First-principles data

GGA-PBEsol run on Zn2GeSiN4 (space group I-4) finished: calculated max. energy gap near EF = 2.535 eV, calculated gap between the highest occupied and lowest unoccupied levels = 2.535 eV
r2SCAN+D3(BJ) run on SiSrZn (space group P6_3/mmc, hexagonal), (11-20) face, 8.5 Å slab finished: CBM depth below vacuum = 2.98 eV
HSE run on CuSiY (space group P6_3/mmc, hexagonal) finished: N(E) within ~0.4 eV of EF = 0.322 states/eV per atom
rVV10 run on Bi2PbPo4 (space group R-3m, rhombohedral), two-dimensional (2D) nanosheet, 1L finished: IP = 5.05 eV
HSE run on PbSnSe2 (space group P-1), neutral Se vacancy (next to 4 Pb and 2 Sn), 32-atom cell finished: calculated max. energy gap near EF = 0.403 eV, calculated gap between the highest occupied and lowest unoccupied levels = 0.403 eV
HSE run on Cd3S3SeZn (space group Cm, monoclinic), (010) face, 10.2 Å slab finished: calculated E_gap = 2.70 eV
r²SCAN run on SbSe4Y5 (space group C2/m, monoclinic), Cl(Se) center (site 2 of 2), 1 in every 20 substituted finished: a-axis length = 7.187 Å, lattice parameter b = 20.61 Å, unit cell dimension c = 4.149 Å, mean dopant–neighbour distance over the 6 closest atoms = 3.083 Å, relative change in volume per atom = 0.060 %
HSE run on As2BaIr2 (space group I4/mmm, tetragonal), (101) face, 15.4 Å slab finished: vacuum work function = 3.85 eV